Calculated properties

compound  symmetry  case  functional  remark  result
ordered Ba0.25Sr0.75S(111) surface  No. 123  outermost layer half a plane of BaS, subsurface SrS  r2SCAN+rVV10  -  E − E_VBM of occupied surface states 0.37 eV; mean in-plane tensile surface stress 0.5 N/m
beta-Si3N4  P63/m  Hf on Si's site next to Hf on Si's site  hybrid DFT (HSE06)  some electrons of Hf_Si–Hf_Si(-3) may be the host's own; some electrons of Hf_Si(-2) may be the host's own  E_b (energy cost of separating the pair) for Hf_Si⁻² + Hf_Si⁻¹ → (Hf_Si–Hf_Si)⁻³ -0.04 eV
Fe0.75Rh0.25Ga3  P42/mnm  random alloy  DFT (r2SCAN)  -  enthalpy of mixing -4.0 meV atom⁻¹; regular-solution coefficient of the mixing energy -0.084 eV per shared site; net spin magnetic moment per atom 0.06 μB per atom; crystal density 7.14 g/cm³; excess volume over the linear Vegard interpolation between end members 0.8 %
monoclinic Ga2O3  -  defect pair of a Zn-for-Ga substitution and a H interstitial defect (Zn_Ga–H_i)  DFT (r2SCAN)  -  (+1/0) level relative to the valence band maximum 0.03 eV
cubic Y2O3  Ia-3  interstitial O  DFT (r2SCAN)  -  (+2/+1) level relative to the valence band maximum -0.40 eV; (+1/0) level relative to the valence band maximum 0.09 eV; (0/-2) level relative to the valence band maximum 1.22 eV
orthorhombic PbSrO3(100) surface  No. 62  outermost layer 2 O, subsurface SrO  DFT (r2SCAN)  -  specific surface energy 1.04 J/m^2
SrV2O6  C2/m  Mo on V's site  DD-RSH-CAM  The perfect crystal gains by a distortion that a defect or a carrier set off in another calculation, so it is probably unstable at 0 K, and these numbers are for the undistorted form  (+1/0) level relative to the valence band maximum 2.96 eV; (+1/0) level's depth below the conduction band minimum 2.34 eV
Cu2CdSnSeS3  Cm  (010) surface, ending in CuS over CdSnSeS, from the bulk band edges  hybrid DFT (HSE06)  -  electron affinity (EA) 5.20 eV